With ωB97M-V//ωB97X-D3(BJ), we obtain for the gas-phase dissociative electron attachment e⁻ + InMe3(NHMe2) → InMe2(NHMe2)⁻ (as loosely held pieces) + CH3 (remark: not checked against measurements) a 0 K thermochemical limit for the reaction of 2.05 eV.
With B2GP-PLYP-D3(BJ)//ωB97X-D3(BJ), we obtain for the gas-phase ion-pair formation e⁻ + EtPO3H2 → CH3CH2P(O)OH⁺ + OH⁻ + e⁻ (parent molecule: ethylphosphonic acid) (remark: not checked against measurements) a 0 K thermochemical limit for the reaction of 10.63 eV.
With CCSD(T)//ωB97X-D3(BJ), we obtain for dissociative electron attachment to gas-phase Li(allyl) yielding allyl⁻ and Li (remark: not checked against measurements) a 0 K thermochemical limit for the reaction of 1.68 eV.
With r2SCAN-D4//ωB97X-D3(BJ), we obtain for the gas-phase dissociative electron attachment e⁻ + TaCl4(NEtMe) → TaCl4⁻ + NEtMe (remark: not checked against measurements; a ground state's spin is unsure) a 0 K thermochemical limit for the reaction of 1.45 eV.
With ωB97M-V//ωB97X-D3(BJ), we obtain for the gas-phase ion-pair formation e⁻ + GeH2(tBu) → GeH(tBu)⁺ + H⁻ + e⁻ (remark: not checked against measurements) a 0 K thermochemical limit for the reaction of 9.35 eV.
With CCSD(T)//ωB97X-D3(BJ), we obtain for H⁻ production by DEA to gas-phase GaH2(NH3) with GaH(NH3) as the neutral fragment (remark: not checked against measurements) a 0 K thermochemical limit for the reaction of 1.25 eV.
With ωB97M-V//ωB97X-D3(BJ), we obtain for the gas-phase dissociative ionization e⁻ + BMe2(OMe) → BMe2 + OCH3⁺ (rearranged) + 2 e⁻ (remark: not checked against measurements) a 0 K thermochemical limit for the reaction of 13.03 eV.
With r2SCAN-D4//ωB97X-D3(BJ), we obtain for the reaction YBr2(g) + e⁻ → YBr⁻(g) + Br(g) (remark: not checked against measurements) a 0 K thermochemical limit for the reaction of 3.67 eV.
With ωB97M-V//ωB97X-D3(BJ), we obtain for the gas-phase dissociative electron attachment e⁻ + GaCl2(NH2) → GaCl(NH2)⁻ + Cl (remark: not checked against measurements) a 0 K thermochemical limit for the reaction of 2.01 eV.
Calculations on F⁻ production by DEA to gas-phase SnF3(OH) with SnF2(OH) as the neutral fragment with r2SCAN-D4//ωB97X-D3(BJ) (remark: not checked against measurements) yield a 0 K thermochemical limit for the reaction of 1.24 eV.
Calculations on the gas-phase dissociative ionization e⁻ + MoCp2(OMe)2 → MoCp2(OMe) + OCH3⁺ (rearranged) + 2 e⁻ with B2GP-PLYP-D3(BJ)//ωB97X-D3(BJ) (remark: not checked against measurements) yield a 0 K thermochemical limit for the reaction of 9.71 eV.
Calculations on the gas-phase dissociative electron attachment e⁻ + Ni(MeCp)F → Ni(MeCp)⁻ + F with PBE0-D3(BJ)//ωB97X-D3(BJ) (remark: not checked against measurements; a ground state's spin is unsure) yield a 0 K thermochemical limit for the reaction of 4.48 eV.
With r2SCAN-D4//ωB97X-D3(BJ), we obtain for F⁻ production by DEA to gas-phase IrHF with IrH as the neutral fragment (remark: not checked against measurements; a ground state's spin is unsure) a 0 K thermochemical limit for the reaction of 0.78 eV.
With r2SCAN-D4//ωB97X-D3(BJ), we obtain for the gas-phase dissociative ionization e⁻ + Ti(CF3)(OMe)3 → Ti(OMe)3 + CF3⁺ + 2 e⁻ (remark: not checked against measurements) a 0 K thermochemical limit for the reaction of 11.78 eV.
Calculations on the reaction AsBr2(g) + e⁻ → AsBr⁻(g) + Br(g) with CCSD(T)//ωB97X-D3(BJ) (remark: not checked against measurements) yield a 0 K thermochemical limit for the reaction of 1.10 eV.
With r2SCAN-D4//ωB97X-D3(BJ), we obtain for the gas-phase dissociative electron attachment e⁻ + PdMe → Pd + CH3⁻ (remark: not checked against measurements) a 0 K thermochemical limit for the reaction of 2.23 eV.
Calculations on the gas-phase dissociative electron attachment e⁻ + Si(SiH3)Cl3 → Si(SiH3)Cl2⁻ + Cl with B2GP-PLYP-D3(BJ)//ωB97X-D3(BJ) (remark: not checked against measurements) yield a 0 K thermochemical limit for the reaction of 2.16 eV.
With ωB97M-V//ωB97X-D3(BJ), we obtain for the gas-phase dissociative electron attachment e⁻ + GaMe2(iPr) → GaMe(iPr)⁻ + CH3 (remark: not checked against measurements) a 0 K thermochemical limit for the reaction of 2.15 eV.
Calculations on the gas-phase dissociative electron attachment e⁻ + Mo(EtCp)2H2 → Mo(EtCp)2H + H⁻ with B2GP-PLYP-D3(BJ)//ωB97X-D3(BJ) (remark: not checked against measurements) yield a 0 K thermochemical limit for the reaction of 2.38 eV.
With ωB97M-V//ωB97X-D3(BJ), we obtain for O⁻ production by DEA to gas-phase FeOF with FeF as the neutral fragment (remark: not checked against measurements; unsure, as CCSD(T) disagrees; a ground state's spin is unsure) a 0 K thermochemical limit for the reaction of 2.77 eV.
With B2GP-PLYP-D3(BJ)//ωB97X-D3(BJ), we obtain for the gas-phase dissociative ionization e⁻ + TaCl4(NHtBu) → TaCl3(NHtBu) + Cl⁺ + 2 e⁻ (remark: not checked against measurements) a 0 K thermochemical limit for the reaction of 16.72 eV.
With r2SCAN-D4//ωB97X-D3(BJ), we obtain for the gas-phase dissociative ionization e⁻ + NiH(dmap) → Ni(dmap) + H⁺ + 2 e⁻ (dmap: 1-dimethylamino-2-propoxo) (remark: not checked against measurements) a 0 K thermochemical limit for the reaction of 16.61 eV.
With B2GP-PLYP-D3(BJ)//ωB97X-D3(BJ), we obtain for the gas-phase dissociative electron attachment e⁻ + MoCpBr2 → MoBr2 + Cp⁻ (remark: not checked against measurements) a 0 K thermochemical limit for the reaction of 2.19 eV.
With ωB97M-V//ωB97X-D3(BJ), we obtain for the gas-phase ion-pair formation e⁻ + SnEtCl3 → SnEtCl2⁺ + Cl⁻ + e⁻ (remark: not checked against measurements) a 0 K thermochemical limit for the reaction of 7.83 eV.
Calculations on the gas-phase ion-pair formation e⁻ + SiMe2(OEt) → SiMe(OEt)⁺ + CH3⁻ + e⁻ with B2GP-PLYP-D3(BJ)//ωB97X-D3(BJ) (remark: not checked against measurements) yield a 0 K thermochemical limit for the reaction of 9.93 eV.
Calculations on F⁻ production by DEA to gas-phase TaF5(C2H4) with TaF4(C2H4) as the neutral fragment with B2GP-PLYP-D3(BJ)//ωB97X-D3(BJ) (remark: not checked against measurements) yield a 0 K thermochemical limit for the reaction of 2.37 eV.
Calculations on the gas-phase dissociative electron attachment e⁻ + Hacnac → acnac⁻ + H (parent molecule: 4-methylamino-3-penten-2-one, acnac: the neutral radical of the 4-methylamino-3-penten-2-onato ligand) with r2SCAN-D4//ωB97X-D3(BJ) (remark: not checked against measurements) yield a 0 K thermochemical limit for the reaction of 1.73 eV.
Calculations on the gas-phase dissociative ionization e⁻ + CF3CH=CHCF3 → CF3CHCHCF2 + F⁺ + 2 e⁻ (parent molecule: (E)-1,1,1,4,4,4-hexafluoro-2-butene) with CCSD(T)//ωB97X-D3(BJ) yield a 0 K thermochemical limit for the reaction of 22.20 eV.
Calculations on dissociative ionization of gaseous NbO(OH)3 to NbO(OH)2⁺ + OH + 2e⁻ by electron impact with PBE0-D3(BJ)//ωB97X-D3(BJ) (remark: not checked against measurements) yield a 0 K thermochemical limit for the reaction of 12.62 eV.
With PBE0-D3(BJ)//ωB97X-D3(BJ), we obtain for the gas-phase dissociative electron attachment e⁻ + ZrCpBr → ZrBr⁻ + Cp (remark: not checked against measurements) a 0 K thermochemical limit for the reaction of 3.94 eV.
Calculations on the gas-phase dissociative ionization e⁻ + Sc(SiH3)3 → Sc(SiH3)2⁺ (rearranged) + SiH3 + 2 e⁻ with PBE0-D3(BJ)//ωB97X-D3(BJ) (remark: not checked against measurements) yield a 0 K thermochemical limit for the reaction of 8.13 eV.
With ωB97M-V//ωB97X-D3(BJ), we obtain for the gas-phase dissociative electron attachment e⁻ + MoCl3(OEt) → MoCl2(OEt) + Cl⁻ (remark: not checked against measurements) a 0 K thermochemical limit for the reaction of -0.27 eV.